Computed values

Compound  Symmetry  Functional  Remark  Formation energy per atom [eV atom⁻¹]  experiment
LaRh2B2O  I4/mmm  DFT-HSE06  -  -1.33  -
cubic CaPt4Ag  F-43m  DFT-PBEsol  -  -0.50  -
orthorhombic Ti6Nb2MoNi3  Cmmm  PET-OMat-S (machine-learned potential)  -  -0.20  -
Ti2Al  P63/mmc  DFT (LDA)  -  -0.32  -
monoclinic Mg5ZnS2Te4  Cm  DFT-r2SCAN  -  -1.12  -
cubic Sc3Au  Pm-3n  DFT-PBEsol  -  -0.36  -
monoclinic GaAlBNAs2  Cm  PET-MAD-S 1.6 (machine-learned potential)  -  -0.22  -
tetragonal CuHg2GaSe4  I-4  GAM  -  -0.23  -
tetragonal Ir2Ni4In2BC  I4/mmm  DFT (LDA)  -  -0.11  -
monoclinic Ti4PAsBi2  P2/m  DFT-HSE06  -  -0.66  -
Li2BaCaSb2  P-3m1  PET-OMat-S (machine-learned potential)  -  -0.95  -
trigonal InAl5P4As2  P3m1  DFT-HSE06  -  -0.61  -
cubic ScAuGe  F-43m  MACE-MPA-0 (machine-learned potential)  -  -0.67  -
tetragonal MgZnPb2As4  I-4  DFT-r2SCAN  -  -0.20  -
cubic SnHfF6  Fm-3m  PET-MAD-S 1.6 (machine-learned potential)  -  -3.40  -
tetragonal Al4Sn  I4/m  DFT-HSE06  -  0.15  -
tetragonal VPt4  I4/m  DFT-PBEsol  -  -0.38  -
trigonal Sc2Ru3Sn  P-3m1  DFT-r2SCAN  -  -0.57  -
trigonal NiAl2  P-3m1  DFT-PBEsol  -  -0.31  -
rhombohedral Ga5P2As3  R3m  DFT-PBEsol  -  -0.34  -
hexagonal ZnNb2B6  P6/mmm  DFT-PBEsol  -  -0.41  -
InGaY4N6  Cm  vdW-DF-cx  doubtful: it includes the strain energy of another functional's geometry  -1.37  -
Na2BF5  I41/amd  r2SCAN+D3(BJ)  doubtful: it includes the strain energy of another functional's geometry  -3.09  -
trigonal Al6P2AsSb3  P3m1  DFT-HSE06  -  -0.41  -
trigonal Li2CaSe2  P-3m1  PBEsol+D3(BJ)  -  -1.61  -
monoclinic Ba2SiTe4  P21/m  PBEsol+D3(BJ)  doubtful: it includes the strain energy of another functional's geometry  -1.02  -
trigonal WTaS3Se  P3m1  DFT-HSE06  doubtful: it includes the strain energy of another functional's geometry  -0.76  -
triclinic SiGe5O12  P1  DFT-PBEsol  -  -1.85  -
rhombohedral RaSnF6  R-3  DFT-r2SCAN  -  -3.35  -
scheelite-type calcium molybdenum oxide  -  DFT (LDA)  -  -2.77  formation enthalpy -1546.8 kJ/mol (298 K)
rhombohedral AuAgBr6  R-3  r2SCAN+rVV10  doubtful: it includes the strain energy of another functional's geometry  -0.32  -
tetragonal Al2Te5  I4/m  PET-OMAD-S+D3(BJ) (machine-learned potential)  -  -0.24  -